LAK on r²SCAN geometries predicts that an H atom (neighbours Zn at 1.66 Å (which has 3 O), In at 2.03 Å (5 O); nearest O at 2.49 and 2.69 Å) at an O vacancy holding one H (charge -1; as H on metal; the missing O was bonded to 2 In and 2 Zn; nearest metals Zn at 1.6 Å, Zn at 2.2 Å, In at 2.3 Å, In at 2.6 Å and Zn at 3.1 Å) in amorphous InGaZnO4 (remark: such values missed their lab check, which had only other elements; a learned potential made the glass; it may ionize in a larger cell; metals trap two of the electrons, and in HSE06 such forms are almost never as stable as charge +1; includes a lasting rearrangement of the glass) has a ²H quadrupole coupling C_Q (eQV_zz/h) of 0.047 MHz and a ηQ of 0.69.